DFT results

[DFT (r2SCAN)] Al3P2As (P3m1), +1.5% uniaxial strain along [1-100], other dimensions held: calculated smallest direct gap = 2.782 eV